| Formula | Space group | System | Method | Resistivity ρ at 300 K [micro-ohm cm] |
|---|---|---|---|---|
| cubic AgPtTi6 | Pm-3, #200 | - | DFT (PBEsol) | 53 |
| tetragonal Ga2InZr | I-4m2, #119 | at the lattice parameters of ZrInAl2 | DFT (PBEsol) | 13 |